Relaxed structures from a DFT study of the reaction Fe(CO)5 → Fe(CO)4* + CO (neutral ligand's displacement) on β-Si3N4(0001) with 6.0 NH2 and 6.0 NH per nm²

They can include metastable forms and reference structures, such as a clean host or a free molecule. Learned potentials proposed many of the starting structures, and made any amorphous part.

A slab (C4FeH45N69O4Si45), relaxed in r2SCAN+rVV10 with the first 60 atoms held:
168
Lattice="13.1581 0 0 -6.5791 11.3953 0 0 0 27.5" pbc="T T F"
H 10.907 0.976 6
H 6.859 1.361 6
H 1.971 1.461 6
H 4.328 4.775 6
H 0.28 5.159 6
H 8.55 5.26 6
H -2.251 8.573 6
H 6.859 8.958 6
H 1.971 9.058 6
H 4.546 1.866 6.36
H -0.657 2.727 6.36
H 9.269 3.005 6.359
H -2.033 5.664 6.36
H 5.922 6.525 6.36
H 2.689 6.803 6.359
H 4.546 9.463 6.36
H -0.657 10.323 6.36
H -3.89 10.602 6.359
N 8.772 0 7.197
Si 10.487 0.212 7.197
Si 7.731 1.379 7.197
Si 1.52 2.207 7.197
N -0.203 2.392 7.197
N 4.609 2.426 7.197
N 8.752 2.779 7.197
N 2.193 3.798 7.197
Si 3.908 4.011 7.197
Si 1.152 5.177 7.197
Si 8.099 6.006 7.197
N -1.97 6.225 7.197
N 6.376 6.191 7.197
N 2.173 6.577 7.197
N -4.386 7.597 7.197
Si -2.672 7.809 7.197
Si 7.731 8.975 7.197
Si 1.52 9.804 7.197
N -0.203 9.989 7.197
N 4.609 10.023 7.197
N -4.406 10.375 7.197
N 4.386 0 8.649
N 10.985 1.02 8.649
N 1.97 1.372 8.649
N 6.783 1.406 8.649
Si 5.059 1.591 8.649
Si -1.152 2.42 8.649
Si 9.251 3.586 8.649
N -2.193 3.799 8.649
N 4.406 4.818 8.649
N 0.203 5.205 8.649
N 8.549 5.171 8.649
Si -1.52 5.389 8.649
Si 5.427 6.218 8.649
Si 2.672 7.384 8.649
N 4.386 7.597 8.649
N -2.173 8.617 8.649
N 1.97 8.969 8.649
N 6.782 9.003 8.649
Si 5.059 9.188 8.649
Si -1.152 10.017 8.649
Si -3.908 11.183 8.649
N 8.77 0 10.126
Si 10.49 0.206 10.103
Si 7.738 1.393 10.102
Si 1.506 2.206 10.103
N -0.219 2.39 10.094
N 4.617 2.41 10.095
N 8.758 2.794 10.094
N 2.193 3.797 10.129
Si 3.913 3.996 10.1
Si 1.158 5.186 10.1
Si 8.088 6.007 10.102
N -1.962 6.213 10.093
N 6.362 6.19 10.094
N 2.18 6.589 10.09
N -4.383 7.597 10.129
Si -2.662 7.799 10.105
Si 7.74 8.985 10.103
Si 1.506 9.807 10.096
N -0.219 9.985 10.1
N 4.613 10.011 10.1
N -4.397 10.388 10.096
Si 2.673 7.396 11.544
N 1.964 8.977 11.549
N 10.971 1.016 11.552
N 1.956 1.374 11.555
N 6.798 1.419 11.556
Si 5.078 1.585 11.557
Si -1.166 2.409 11.555
Si 9.247 3.603 11.556
N -2.193 3.801 11.647
N 4.41 4.799 11.554
N 0.212 5.219 11.551
N 8.529 5.176 11.556
Si -1.507 5.387 11.555
Si 5.418 6.201 11.553
N 4.39 7.593 11.648
N -2.166 8.597 11.563
N 6.8 9.003 11.562
Si 5.081 9.182 11.554
Si -1.156 9.998 11.569
Si -3.907 11.198 11.556
N -2.186 11.39 11.657
N -0.156 2.414 12.933
N 4.559 2.451 12.935
N 8.753 2.734 12.939
N 6.423 6.21 12.937
N -2.018 6.252 12.937
N 2.19 6.499 12.924
N 4.587 10.069 12.929
N -4.407 10.328 12.941
Si 10.492 0.242 13.032
Si 7.721 1.375 13.025
Si 1.538 2.202 13.021
Si 3.894 4.02 13.016
Si 1.135 5.146 13.014
Si 8.119 6.001 13.025
Si -2.681 7.823 13.032
Si 7.736 8.96 13.022
Si 1.55 9.839 12.998
N -0.143 10.003 12.96
N 8.785 0.014 13.177
N 2.191 3.794 13.173
N 8.769 7.591 13.181
H 4.136 1.819 13.616
H 9.501 2.707 13.63
H -0.497 3.085 13.622
H -2.418 5.616 13.626
H 2.975 6.386 13.57
H -3.649 10.279 13.623
H -0.48 10.685 13.642
H 6.029 6.81 13.655
H 4.889 9.615 13.782
H 1.732 7.914 14.159
H 3.072 8.773 14.296
N 10.945 1.102 14.441
N 6.706 1.303 14.411
N 2.109 1.387 14.428
N 4.32 4.933 14.423
N 0.138 5.088 14.416
N 8.672 5.18 14.435
N -2.255 8.73 14.429
N 2.061 8.859 14.38
H 6.011 2.031 14.497
N 6.756 8.967 14.466
H 1.837 0.429 14.585
H 11.905 1.362 14.599
H 8.36 4.237 14.607
H 5.302 5.073 14.613
H -0.53 5.834 14.551
H -1.285 8.949 14.598
H 6.509 9.877 14.834
H 7.149 8.42 15.221
H 10.43 0.941 15.292
H 7.188 1.158 15.286
H 2.091 1.927 15.282
H 3.825 4.663 15.263
H 0.63 4.888 15.276
H 8.705 5.726 15.284
H -2.723 8.483 15.29
Fe 1.838 9.076 16.429
C 1.987 10.83 16.578
O 8.691 0.564 16.789
C 1.734 7.33 16.767
C 0.161 9.222 16.96
O 1.693 6.22 17.069
C 3.417 9.012 17.21
O -0.898 9.314 17.408
O 4.413 8.983 17.791

A slab (C4FeH45N69O4Si45), relaxed in r2SCAN+rVV10 with the first 60 atoms held:
168
Lattice="13.1581 0 0 -6.5791 11.3953 0 0 0 27.5" pbc="T T F"
H 10.907 0.976 6
H 6.859 1.361 6
H 1.971 1.461 6
H 4.328 4.775 6
H 0.28 5.159 6
H 8.55 5.26 6
H -2.251 8.573 6
H 6.859 8.958 6
H 1.971 9.058 6
H 4.546 1.866 6.36
H -0.657 2.727 6.36
H 9.268 3.005 6.359
H -2.033 5.664 6.36
H 5.922 6.525 6.36
H 2.69 6.803 6.359
H 4.546 9.463 6.36
H -0.657 10.323 6.36
H -3.89 10.602 6.359
N 8.772 0 7.197
Si 10.487 0.212 7.197
Si 7.731 1.378 7.197
Si 1.52 2.207 7.197
N -0.203 2.392 7.197
N 4.609 2.426 7.197
N 8.752 2.779 7.197
N 2.193 3.798 7.197
Si 3.908 4.011 7.197
Si 1.152 5.177 7.197
Si 8.099 6.006 7.197
N -1.97 6.225 7.197
N 6.376 6.19 7.197
N 2.173 6.577 7.197
N -4.386 7.597 7.197
Si -2.672 7.809 7.197
Si 7.731 8.975 7.197
Si 1.52 9.804 7.197
N -0.203 9.989 7.197
N 4.609 10.023 7.197
N -4.406 10.375 7.197
N 4.386 0 8.649
N 10.985 1.02 8.649
N 1.97 1.372 8.649
N 6.782 1.406 8.649
Si 5.059 1.591 8.649
Si -1.152 2.42 8.649
Si 9.251 3.586 8.649
N -2.193 3.798 8.649
N 4.406 4.818 8.649
N 0.203 5.205 8.649
N 8.549 5.171 8.649
Si -1.52 5.39 8.649
Si 5.427 6.218 8.649
Si 2.672 7.384 8.649
N 4.386 7.597 8.649
N -2.173 8.617 8.649
N 1.97 8.969 8.649
N 6.782 9.003 8.649
Si 5.059 9.188 8.649
Si -1.152 10.017 8.649
Si -3.908 11.183 8.649
N 8.769 -0.001 10.125
Si 10.489 0.206 10.1
Si 7.738 1.392 10.102
Si 1.507 2.206 10.103
N -0.218 2.39 10.093
N 4.618 2.41 10.097
N 8.758 2.793 10.093
N 2.193 3.797 10.127
Si 3.914 3.995 10.101
Si 1.158 5.185 10.1
Si 8.087 6.008 10.102
N -1.962 6.213 10.093
N 6.361 6.191 10.094
N 2.179 6.59 10.091
N -4.384 7.598 10.129
Si -2.663 7.799 10.104
Si 7.739 8.986 10.104
Si 1.506 9.806 10.097
N -0.219 9.984 10.102
N 4.611 10.01 10.102
N -4.397 10.388 10.097
N 10.971 1.019 11.546
Si 2.671 7.394 11.546
N 1.96 1.376 11.554
N 6.799 1.417 11.557
Si 5.08 1.586 11.562
Si -1.164 2.41 11.553
Si 9.247 3.604 11.554
N -2.193 3.801 11.644
N 4.408 4.799 11.554
N 0.212 5.218 11.55
N 8.529 5.176 11.554
Si -1.507 5.387 11.554
Si 5.416 6.2 11.553
N -2.167 8.596 11.563
N 1.961 8.976 11.554
N 6.797 9.004 11.562
Si 5.079 9.184 11.558
Si -1.158 9.997 11.571
Si -3.907 11.199 11.558
N 4.388 7.594 11.653
N -2.185 11.391 11.661
N -0.154 2.413 12.93
N 4.576 2.457 12.942
N 8.751 2.739 12.937
N 6.421 6.206 12.936
N -2.02 6.251 12.935
N 2.184 6.501 12.927
N 4.583 10.074 12.935
N -4.412 10.329 12.941
Si 10.489 0.25 13.025
Si 7.724 1.38 13.026
Si 1.541 2.203 13.022
Si 3.898 4.021 13.02
Si 1.134 5.144 13.014
Si 8.116 5.998 13.022
Si -2.688 7.819 13.027
Si 7.733 8.96 13.022
Si 1.548 9.844 12.996
N -0.147 10.001 12.968
N 8.784 0.014 13.169
N 2.194 3.794 13.171
N 8.763 7.589 13.174
H 4.171 1.826 13.634
H 9.5 2.704 13.627
H -0.497 3.077 13.624
H -2.418 5.614 13.625
H 2.969 6.388 13.573
H -3.656 10.283 13.626
H -0.485 10.697 13.635
H 6.028 6.806 13.654
H 4.883 9.62 13.789
H 1.65 7.926 14.19
H 3.046 8.682 14.256
N 10.916 1.153 14.42
N 6.741 1.289 14.427
N 2.111 1.389 14.43
N 4.317 4.941 14.422
N 0.136 5.084 14.416
N 8.671 5.181 14.433
N -2.274 8.727 14.423
N 2.05 8.847 14.392
H -0.531 5.831 14.548
N 6.756 8.953 14.465
H 1.829 0.436 14.595
H 11.89 1.361 14.582
H 6.063 2.01 14.614
H 8.364 4.235 14.604
H 5.296 5.079 14.626
H -1.311 8.965 14.598
H 6.486 9.849 14.852
H 7.148 8.396 15.212
H 10.457 0.865 15.272
H 7.186 0.953 15.269
H 2.1 1.935 15.28
H 3.796 4.718 15.259
H 0.636 4.898 15.275
H 8.701 5.727 15.282
H -2.756 8.497 15.28
C 0.352 9.911 16.417
Fe 1.932 9.08 16.469
C 3.523 9.873 16.509
O -0.672 10.43 16.532
C 1.998 7.309 16.631
O 4.58 10.321 16.643
O 2.079 6.172 16.815
C 1.861 9.225 18.205
O 1.815 9.321 19.348

A slab (C4FeH45N69O4Si45), relaxed in r2SCAN+rVV10 with the first 60 atoms held:
168
Lattice="13.1581 0 0 -6.5791 11.3953 0 0 0 27.5" pbc="T T F"
H 10.907 0.976 6
H 6.859 1.361 6
H 1.971 1.461 6
H 4.328 4.775 6
H 0.28 5.159 6
H 8.55 5.26 6
H -2.251 8.573 6
H 6.859 8.958 6
H 1.971 9.058 6
H 4.546 1.866 6.36
H -0.657 2.727 6.36
H 9.268 3.005 6.359
H -2.033 5.664 6.36
H 5.922 6.525 6.36
H 2.69 6.803 6.359
H 4.546 9.463 6.36
H -0.657 10.323 6.36
H -3.89 10.602 6.359
N 8.772 0 7.197
Si 10.487 0.212 7.197
Si 7.731 1.378 7.197
Si 1.52 2.207 7.197
N -0.203 2.392 7.197
N 4.609 2.426 7.197
N 8.752 2.779 7.197
N 2.193 3.798 7.197
Si 3.908 4.011 7.197
Si 1.152 5.177 7.197
Si 8.099 6.006 7.197
N -1.97 6.225 7.197
N 6.376 6.19 7.197
N 2.173 6.577 7.197
N -4.386 7.597 7.197
Si -2.672 7.809 7.197
Si 7.731 8.975 7.197
Si 1.52 9.804 7.197
N -0.203 9.989 7.197
N 4.609 10.023 7.197
N -4.406 10.375 7.197
N 4.386 0 8.649
N 10.985 1.02 8.649
N 1.97 1.372 8.649
N 6.782 1.406 8.649
Si 5.059 1.591 8.649
Si -1.152 2.42 8.649
Si 9.251 3.586 8.649
N -2.193 3.798 8.649
N 4.406 4.818 8.649
N 0.203 5.205 8.649
N 8.549 5.171 8.649
Si -1.52 5.39 8.649
Si 5.427 6.218 8.649
Si 2.672 7.384 8.649
N 4.386 7.597 8.649
N -2.173 8.617 8.649
N 1.97 8.969 8.649
N 6.782 9.003 8.649
Si 5.059 9.188 8.649
Si -1.152 10.017 8.649
Si -3.908 11.183 8.649
N 8.77 0.001 10.123
Si 10.49 0.205 10.102
Si 7.738 1.392 10.101
Si 1.506 2.207 10.103
N -0.219 2.391 10.094
N 4.616 2.41 10.096
N 8.759 2.793 10.094
N 2.192 3.798 10.129
Si 3.912 3.996 10.101
Si 1.157 5.187 10.102
Si 8.087 6.007 10.102
N -1.962 6.212 10.094
N 6.361 6.19 10.094
N 2.179 6.591 10.093
N -4.383 7.597 10.128
Si -2.662 7.798 10.103
Si 7.74 8.985 10.102
Si 1.506 9.807 10.097
N -0.219 9.985 10.101
N 4.611 10.01 10.1
N -4.397 10.389 10.096
Si 2.669 7.397 11.55
N 10.976 1.013 11.552
N 1.957 1.377 11.556
N 6.797 1.42 11.555
Si 5.077 1.586 11.559
Si -1.165 2.408 11.555
Si 9.248 3.603 11.555
N -2.192 3.8 11.646
N 4.408 4.799 11.554
N 0.214 5.22 11.555
N 8.528 5.174 11.554
Si -1.505 5.386 11.556
Si 5.416 6.2 11.552
N 4.387 7.592 11.65
N -2.165 8.595 11.561
N 1.961 8.978 11.553
N 6.797 9.003 11.558
Si 5.078 9.18 11.554
Si -1.159 9.998 11.569
Si -3.908 11.199 11.557
N -2.187 11.391 11.658
N -0.155 2.415 12.934
N 4.565 2.454 12.939
N 8.751 2.737 12.94
N -2.019 6.249 12.938
N 6.418 6.206 12.937
N 2.182 6.514 12.931
N 4.574 10.063 12.929
N -4.411 10.327 12.938
Si 10.489 0.24 13.03
Si 7.723 1.377 13.021
Si 1.539 2.206 13.022
Si 3.896 4.023 13.018
Si 1.139 5.156 13.02
Si 8.114 5.996 13.023
Si -2.69 7.817 13.023
Si 7.733 8.958 13.018
Si 1.548 9.842 12.998
N -0.148 10.008 12.965
N 8.783 0.016 13.158
N 2.192 3.798 13.178
N 8.763 7.586 13.171
H 4.153 1.823 13.625
H 9.498 2.708 13.631
H -0.5 3.08 13.625
H -2.426 5.613 13.623
H 2.952 6.421 13.596
H 6.035 6.822 13.647
H -3.654 10.274 13.62
H -0.473 10.718 13.626
H 4.831 9.588 13.785
H 2.982 8.628 14.309
N 10.936 1.106 14.438
N 6.724 1.285 14.419
N 2.109 1.386 14.428
N 4.327 4.934 14.426
N 0.146 5.1 14.428
N 8.672 5.181 14.434
H 1.518 8.013 14.388
N -2.273 8.732 14.412
N 2.012 8.903 14.439
N 6.751 8.947 14.453
H 1.831 0.429 14.581
H 11.899 1.353 14.602
H 6.049 2.022 14.562
H 8.363 4.237 14.611
H 5.311 5.079 14.6
H -0.532 5.834 14.566
H -1.315 9.005 14.553
H 6.452 9.841 14.818
H 7.142 8.412 15.216
H 10.424 0.924 15.287
H 7.217 1.067 15.274
H 2.09 1.922 15.283
H 3.856 4.634 15.27
H 0.628 4.877 15.288
H 8.701 5.73 15.281
H -2.73 8.505 15.282
Fe 1.954 9.548 16.437
C 0.205 9.877 16.535
C 3.712 9.379 16.665
O -0.899 10.135 16.722
O 4.839 9.31 16.885
C 2.173 11.226 16.861
O 8.89 0.922 17.229
C 1.711 8.174 17.513
O 1.559 7.347 18.303
